Simulation summary

| Compound | Space group | Method | Energy of mixing ΔE_mix (reference states: Al2NP and In2NP, both in space group P3m1) [meV/atom] |
|---|---|---|---|
| Al5 In1 N3 P3 | P31m | GGA-PBE | 52.83 |